Computed values

Q: What does PET-OMat-S (machine-learned potential) give for Ga substituting for Sn in a sheet of Sn2HfF8 (1 in 8)?
A: The energy of substitution is 1.37 eV.

Task: estimate the MACE-MPA-0 (machine-learned potential) result for the (110) Ru$_{5}$Zr$_{4}$Y surface (space group No. 123) (9.2-Å-thick slab).
Answer: γ$_{surf}$ 1.75 J/m2

Task: estimate the PBEsol result for Fe$_{4}$Si$_{3}$Ge$_{5}$ (space group No. 5).
Answer: bulk elastic modulus 138 GPa

Task: estimate the BLYP result for the neutral oxygen vacancy (next to 2 Mo) in MoBa$_{2}$O$_{4}$ (space group No. 139) (35 atoms per supercell).
Answer: D(E) averaged from about 0.4 eV below to about 0.4 eV above E$_{F}$ 0.490 states/eV per atom

Task: estimate the r2SCAN+SOC result for a neutral P vacancy in Ca4SnP (space group P4/mmm) (24-atom cell, from the pure elements) (remark: doubtful: it includes the strain energy of another functional's geometry).
Answer: ΔE$_{f}$ 4.38 eV

Q: What does HSE06 give for germanium-site gallium in PtIrBa$_{2}$Ge (space group No. 129) (25% Ga substitution)?
A: The D(E) averaged from about 0.4 eV below to about 0.4 eV above E$_{F}$ is 0.296 states/eV per atom.

Task: estimate the LDA result for Hf substituting for Y in KYSiS4 (space group P21) (1 in 4).
Answer: calculated largest gap near E$_{F}$ 2.343 eV and calculated E$_{LUMO}$ − E$_{HOMO}$ 0.000 eV

Q: What does PET-OMat-S (machine-learned potential) give for the (110) RuPu surface (space group No. 221) (11.7-Å-thick slab)?
A: The γ$_{surf}$ is 1.00 J/m2.

Q: What does vdW-DF2 give for the (10$\bar{1}$0) Zn$_{3}$Ni$_{2}$IrZr$_{3}$ surface (space group No. 189) (12.2-Å-thick slab) (remark: doubtful: it includes the strain energy of another functional's geometry)?
A: The γ$_{surf}$ is 1.56 J/m2.

Task: estimate the PBEsol result for iron-site platinum in Co$_{4}$FeZr (space group No. 216) (sublattice concentration 1/4).
Answer: D(E) averaged from about 0.4 eV below to about 0.4 eV above E$_{F}$ 1.211 states/eV per atom, spin polarization near E$_{F}$ -62.29 %, net spin magnetisation per cell 28.04 μB and highest spin magnetic moment among all atomic sites 2.832 μB

Q: What does PBEsol give for nitrogen-site sulfur (site 1 of 4) in Ti$_{5}$HfN$_{4}$O$_{6}$ (space group No. 8) (sublattice concentration 1/12)?
A: The energy of substitution is 1.07 eV.

Task: estimate the r2SCAN result for the neutral platinum vacancy (site 4 of 4) in Pt$_{9}$MnSc$_{2}$ (space group No. 123) (24 atoms per supercell).
Answer: average nearest-neighbor outward relaxation at the defect site -0.030 Å and largest displacement magnitude among host-lattice atoms 0.093 Å